Simulation summary

Task: estimate the r2SCAN+rVV10//rev-vdW-DF2 result for Cl atom on Si-terminated IrSi(011) with axes b < a < c and an existing Cl coverage of 7.6 nm⁻² (slab cell with a surface area of 1.57 nm²) (remark: the same calculation in rev-vdW-DF2 missed its lab check on clean surfaces; the layer rearranges into a higher form than its reference, and a lower one may exist).
Answer: surface binding energy of the adsorbate, Eb (negative if bound) -2.53 eV and adsorption energy relative to that on the clean surface (positive = destabilized) 1.27 eV

Task: estimate the HISS result for Bi on Si's site in Si2N2O in Cmc21 (net spin 1 μB at charge -2 and 0 μB at charge -3, in a metastable form at charge -2) (remark: it has rearranged away from the named sites; one charge is never the lowest (negative U); the same atoms are lower as another defect; such values missed their lab check).
Answer: vertical optical transition energy for electron ionization at q = -3 2.75 eV and vertical emission energy for radiative capture of a hole by the defect in charge state -3 4.68 eV

Q: What does r2SCAN give for interstitial In diffusion in rhombohedral LaAlO3 (path: the lowest for long-range travel within one plane, charge +1) (remark: rough, as the host's stress is far from linear; depends on the cell's size; a rival form or path lies close; not checked against measurements)?
A: The lowest eigenvalue of the saddle-point elastic dipole tensor relative to the orientation-averaged ground state (positive for lattice expansion) is -8.4 eV, the intermediate principal component of the activation elastic dipole, saddle point minus orientation-averaged ground state (positive if it expands the crystal) is -0.3 eV and the highest principal value of the activation elastic dipole tensor (saddle point minus orientation-averaged ground state, positive for expansion) is 30.8 eV.

Task: estimate the r2SCAN result for an O atom (bonded to 3 Ga; 2.82 Å from the defect) at interstitial H (charge -1; as a hydroxyl; nearest metals Ga at 2.5 Å, Ga at 2.5 Å, Ga at 2.7 Å, Ga at 3.2 Å and Ga at 3.2 Å) in amorphous-phase Ga2O3 (remark: not checked against measurements; a learned potential made the glass; metals trap two of the electrons; without the cell's charged background, about 0.2 eV higher per unit of positive charge; with the core hole its sign may differ).
Answer: initial-state O 1s core-level binding energy shift relative to the O average in the defect-free film 0.20 eV and O 1s BE shift (initial state only, same atom, defective minus pristine) -0.22 eV